Crystal  System  Functional  Remark  Length of the shortest silicon–silicon bond [Å]  Length of the longest silicon–silicon bond [Å]  Bond length between surface Si and adsorbate O [Å]
Cl-covered Si(100)-p(2×1) with all dimers doubly occupied (one Cl per dimer Si)  surface Si atom (bonded to 3 Si, and to O of the adsorbate; 1.8 Å below the adsorbate-free surface's top heavy atom) beside reacted Ti(OMe)4 (turned into C4H12ClO4Ti (with Cl from the slab, on Si)), adsorbed at a surface density of 0.85 × 10¹⁴ per cm²  r2SCAN+rVV10  other products may be lower  2.36  2.42  1.69